Computed values

triclinic C20H18F2N2O4 in P-1, triclinic, external pressure of 0.5 GPa | PET-OMat-S+D3(BJ) (machine-learned potential) (remark: doubtful; without LO-TO splitting) | maximum zone-center phonon frequency (no LO-TO splitting): 3169 1/cm
TiHf3S6Se2 in R-3m | DFT (r2SCAN) | lowest photon energy hν with α ≥ 10 μm⁻¹: 1.780 eV | 589 nm reflectivity: 39.05 % | index of refraction at 589 nm: 3.783 | extinction coefficient at 589 nm: 1.396 | index of refraction at 193 nm: 2.102 | extinction coefficient at 193 nm: 1.725
Cd2TeSO8 in P-4m2, at 1 GPa | hybrid DFT (HSE06) (remark: doubtful: the cell may not be fully relaxed) | theoretical E_gap: 4.03 eV
trigonal InGa5P2As4 in P3m1, trigonal | N12 | formation energy from the elements: -0.30 eV/atom
tetragonal K3Au2Br5 in I4/mmm, tetragonal | HSEsol | theoretical E_gap: 0.97 eV
rhombohedral SbSe2 in R-3m, rhombohedral | vdW-DF-cx | average DOS within approximately ±0.2 eV of the Fermi level: 0.626 states/eV per atom
orthorhombic PtNi in Pmmn, orthorhombic | EAM (force field) | mean atomic volume: 12.7 A^3/atom
MnReIr8 in P4/m, spins parallel | MS1 | magnetization M: 0.29 μ_B/atom
zinc-blende aluminum nitride, strained +3% in shear between [110] and [001] | DD-RSH-CAM | theoretical E_gap: 5.33 eV; vs expt.: unstrained AlN (zincblende, F-43m): band gap = 5.34 eV
L12 PdCu3 in Pm-3m, cubic, [111] axis strained by -3%, remaining dimensions unchanged | WC | average DOS within approximately ±0.2 eV of the Fermi level: 0.351 states/eV per atom | mean Fermi velocity ⟨vF⟩: 7.115 10⁵ m/s | energy relative to the unstrained structure: 10.77 meV per atom | uniaxial stress (tension positive): -9.675 GPa
rhombohedral CdGeCl6 in R-3, rhombohedral | DFT (r2SCAN) | formation energy from the elements: -0.99 eV/atom
orthorhombic PdO2F in C2221, orthorhombic, -1.5% (010) biaxial strain | PBEsol+DMFT | theoretical E_gap: 0.00 eV
InCuO in R-3m | DFT (r2SCAN) | mean atomic volume: 16.7 A^3/atom
rhombohedral BiAlO3 in R3c, rhombohedral, +2.4% strain applied along the [11-20] axis | DFT (r2SCAN) | electron band mass: 0.36 mₑ
monoclinic C14H24N2NiO15P4 in C2/c, monoclinic, -2% (001) biaxial strain | hybrid DFT (HSE06) | theoretical E_gap: 4.10 eV
monoclinic Sr2Bi2O2Se3 in C2/m, monoclinic, external pressure of 4 GPa | hybrid DFT (HSE06) | first-shell Sr bond distance (max.): 2.460 Å | volumetric strain: -7.635 %